First-principles data

With a search for other structures (r2SCAN, from learned potentials' guesses), we obtain for Ti2Be4O7 (Cmc21) a height above the crystal of the lowest other structure that a search finds of -28 meV per atom.